trigonal Ti-Ni-Zn-Al compound Ti2Ni4ZnAl in P-3m1, trigonal / SevenNet-0 (machine-learned potential) / bulk modulus 168 GPa
BaPbSn2O6 in P4/mmm / MACE-MPA-0 (machine-learned potential) / bulk modulus 137 GPa
monoclinic Ag4AlGa3Te8 (silver aluminum gallium telluride) in C2, monoclinic / SevenNet-l3i5 (machine-learned potential) / bulk modulus 39 GPa
cubic Li-Ti-Ir-Sn compound LiTiIrSn in F-43m, cubic / r2SCAN / bulk modulus 156 GPa
trigonal PtIr2Si2 (platinum iridium silicide) in P-3m1, trigonal / PBEsol / bulk modulus 234 GPa
Cu3Au-type VIr3, under 2 GPa / HSE06 / bulk modulus 378 GPa
triclinic C6H14As4O4Te2 in P-1, triclinic / rVV10 / bulk modulus 8 GPa
δ-Gd6UO12 / PBEsol / bulk modulus 142 GPa
Pt / EAM (force field) / bulk modulus 281 GPa; vs observed: bulk modulus = 276 GPa (fcc, 298 K, annealed)
tetragonal Sr2CaNBi in P4/mmm, tetragonal / PBEsol / bulk modulus 51 GPa
monoclinic Co-Cu-Ni compound Co2Cu5Ni5 in C2/m, monoclinic / EAM (force field) / bulk modulus 156 GPa
hexagonal Sc-Pd-Ga compound ScPdGa in P63/mmc, hexagonal / r2SCAN / bulk modulus 116 GPa
monoclinic TaCo2B (tantalum cobalt boride) in P21/c, monoclinic / r2SCAN / bulk modulus 297 GPa
Cd4Mg3S6Se in R3m / PET-OMat-S+D3(BJ) (machine-learned potential) / bulk modulus 57 GPa
monoclinic Ca2ScRuO6 (calcium scandium ruthenium oxide) in C2/m, monoclinic / MACE-MPA-0 (machine-learned potential) / bulk modulus 150 GPa
monoclinic Ru-Co-Al compound Ru2Co2Al7 in C2/m, monoclinic / MACE-MPA-0 (machine-learned potential) (remark: doubtful: it relaxed to a cell whose proportions differ from the given one's by over 8%) / bulk modulus 143 GPa